Simulation summary

Ta2MoPd in P4/mmm | PET-OMat-S (machine-learned potential) | shear modulus (Hill average) 69.92 GPa | Young's modulus (Hill average) 188.3 GPa | elastic constant C11 310.4 GPa | elastic constant C12 161.1 GPa | elastic constant C13 161.2 GPa | elastic constant C33 261.1 GPa
Ni4Cu4Zn in I4/mmm | PET-OMat-S (machine-learned potential) (remark: without LO-TO splitting) | highest zone-center phonon 249 cm-1
In5P2AsSb2 in I-4m2, Pb dopant on an In site (PbIn) (next to 2 P and 2 Sb), 1/25 substitution | BLYP (remark: doubtful: it includes the strain energy of another functional's geometry) | substitution energy 0.69 eV
Ag2Cu7 in C2/m, neutral interstitial N atom (N_i), Ag-rich environment, 27 atoms per supercell | MACE-MPA-0 (machine-learned potential) | formation energy 1.74 eV
(100)-oriented AgZnVO4 surface in I-4, t_film = 12.6 Å | r²SCAN | electron affinity 4.78 eV
potassium hexafluoroarsenate (KAsF6) in C2/m, (010) surface plane, t_film = 11.5 Å | r²SCAN+D4+SOC | electron affinity 3.23 eV
MnNi4Ge in C2/m | GGA-PBEsol | density of states within about 0.2 eV of the Fermi level 0.851 states/eV per atom | spin polarisation near the Fermi level 12.95 % | shear modulus (Hill average) 74.78 GPa | Young's modulus (Hill average) 199.5 GPa | largest spin moment on one atom 2.759 μB | Poisson's ratio (Hill average) 0.334
hafnium pyrovanadate (HfV2O7) in Pa-3, In dopant on a vanadium site (In_V), 1/8 substitution | MVS | net spin moment of the cell 1.982 μB | largest spin moment on one atom 0.451 μB